Calculated properties

## FeCo3Ga4 (space group P4/mmm, tetragonal)
r2SCAN meta-GGA results
magnetic moment: 0.00 μB/atom

## K2(NO2)(NO3) (space group P-1, triclinic)
r2SCAN meta-GGA results
magnetic moment: 0.00 μB/atom

## LaAgO2 (space group R-3m)
r2SCAN meta-GGA results
magnetic moment: 0.00 μB/atom

## Ba6Al2O9 (space group I4/m, tetragonal)
r2SCAN meta-GGA results
magnetic moment: 0.00 μB/atom

## Ca7PbTi16O40 (space group Fmm2, orthorhombic)
r2SCANh results
magnetic moment: 0.00 μB/atom

## ScZr4Te8 (space group R-3m)
r2SCAN meta-GGA results
magnetic moment: 0.00 μB/atom

## α-NaVO3 (space group C2/c, monoclinic)
HSE06 hybrid DFT results
magnetic moment: 0.00 μB/atom

## Zr3GeO8 (space group P-43m, cubic)
r2SCAN meta-GGA results
magnetic moment: 0.00 μB/atom

## orthorhombic PdSe2
r2SCAN meta-GGA results
magnetic moment: 0.00 μB/atom

## RuMo2Te4 (space group P1)
r2SCAN+rVV10 results
magnetic moment: 0.00 μB/atom

## Ag16Zn8MoSi7O32 (space group P1)
r2SCANh results
magnetic moment: 0.00 μB/atom

## Ca11Mg(O2)6F12 (space group P1)
r2SCAN meta-GGA results
magnetic moment: 0.00 μB/atom